| Compound | Space group | Method | Formation energy from the elements [eV per atom] |
|---|---|---|---|
| Ag2HgGeTeS3 | No. 8 | r2SCANh | -0.27 |